First-principles data

Formula; Symmetry; System; Functional; Calculated E_gap [eV]; lab value
Hf4MgN5; -; film with its surfaces parallel to the (001) planes, ~9 Å thick ({100} of the parent cubic lattice); PBEsol; 0.00; -
hexagonal CoIrRu2; P-6m2; -; HSEsol; 0.00; -
In4GaP5; I-4; (100) surface, 18.3 Å film; r2SCAN; 1.31; bulk Ga0.2In0.8P (alloy, F-43m): band gap 1.54 eV (single crystal, 300 K, direct, absorption)
(001) monoclinic AuCsTeSe2 surface; C2/c; d_slab = 3.6 Å; PBEsol+D3; 1.83; -
TaWNb2Si4P4; I4mm; -; HSE06; 0.00; -
(110) tetragonal CuZr4Sc surface; P4/mmm; d_slab = 4.5 Å; PBEsol; 0.00; -
tetragonal Sc4La2Ge3O2; I4/mmm; -; HSE06; 0.00; -
(101) tetragonal SrRbCl2Br surface; P4/mbm; d_slab = 4.7 Å; GW (G0W0 from r2SCAN); 7.84; -
SnHgSe2; R3m; sheet, 1 layer; HSE06+D3(BJ); 0.89; -
rhombohedral Ni (nickel); R-3m; -; PBEsol; 0.00; Ni (phase not stated): band gap 0 eV (a metal, no gap)
Ge3Si; Pmc21; -; PBEsol; 0.00; -
(11-20) hexagonal CoCsF3 surface; P63/mmc; d_slab = 9.3 Å; HSE06; 3.99; -